{"compound": "RhIn5", "space_group": "Fmmm", "method": "the learned potential PET-MAD, at its own relaxed structure and not DFT's", "mean atomic volume of the MLFF-optimized structure [Å³ per atom]": 24.10, "ML-potential energy of formation for structures optimised with the same potential [eV atom⁻¹]": -0.175, "MLIP energy above competing phases (MLIP-relaxed structures) [meV/atom]": 97}